1. TiEuGe<sub>2</sub> (No. 65): PBE+U a-axis lattice constant 6.002 Å, b-axis lattice constant 21.05 Å, unit cell dimension c 8.393 Å
2. CdZn3S2Te2 (Cmm2), +2% biaxial strain in the (010) plane: PBEsol atomic volume 25.4 Å³ per atom
3. Mg<sub>10</sub>GeBi (No. 5), +0.8% biaxial strain parallel to (001): AM05 atomic volume 22.6 Å³ per atom
4. SnPbS<sub>2</sub> (No. 166): HSE06@PBE (remark: doubtful: the step to a band edge, which was taken from another method's bands, may not hold here) computed band-gap energy 0.00 eV [observed: SnPbS2 (Pnma): optical gap = 1.05 eV]